compound & space group & method & remark & highest Γ-point phonon frequency [1/cm] \\
\hline
monoclinic KCuAu$_{2}$S$_{2}$ & #11 & r2SCAN & without LO-TO splitting & 405 \\
hexagonal CsNb$_{3}$O$_{6}$(SeO$_{3}$)(TeO$_{3}$) & #173 & r2SCAN & without LO-TO splitting & 915 \\
Bi2HgO4 & C2/m & r2SCAN+D4 & without LO-TO splitting & 591 \\
TlAlMo2O8 & P-3m1 & r2SCAN & without LO-TO splitting & 1013 \\